DFT results

Al₂SiO₅ glass, reaction Si-O + H2 → Si-H + H-O of one molecule with one Si-O bond, one 1.57 Å Si–O bond chosen for a low transition state, attacked Si bonded to 4 O, leaving O bonded to 1 Si and 1 Al at 121° to the bond, at the transition state; r2SCAN+rVV10 (remark: a learned potential made the glass; other bonds change too; the attacked bond doesn't fully break); net atomic charge on the attacked Si (Bader): 3.24 e; partial charge (Bader) on the leaving O: -1.52 e; Bader charge of the molecule-derived attacking H: -0.64 e; Bader effective charge of the H atom that undergoes transfer: 0.57 e
amorphous carbon-doped silicon oxide (SiCOH) with a methyl/Si molar ratio of one third (represented by Si₃₀C₁₀O₅₅H₃₀), reaction Si-O + H2S → Si-SH + H-O of one molecule with one Si-O bond, pre-reaction complex at one 1.63 Å bond chosen for a low-energy transition state, attacked Si bonded to 4 O, leaving O bonded to 2 Si, Si–O–Si angle 126°; r2SCAN+rVV10 (remark: the glass is a bond-switching model); net atomic charge on the attacked Si (Bader): 3.26 e; partial charge (Bader) on the leaving O: -1.63 e; Bader charge q of the S from the incoming molecule: 0.05 e; Bader effective charge of the H atom that undergoes transfer: -0.02 e